DFT results

At the PBEsol level, the (100) surface plane of scandium indium aluminum nitride Sc2In2AlN5 (C2/m) (9.1 Å film) shows a specific surface energy of 2.61 J m⁻². At the PET-OMat-S (machine-learned potential) level, the (10-11) surface of 3R-CaSi2 (R-3m) (9.7 Å film) shows a specific surface energy of 0.92 J m⁻². According to rev-vdW-DF2, a sheet of Ge2PbC3 (P3m1) (2 layers) has a calculated bandgap energy of 0.00 eV. At the r2SCAN+rVV10 level, Ga3AsN2 (Cmc21) (remark: doubtful: it includes the strain energy of another functional's geometry) shows an E_f of -0.46 eV/atom.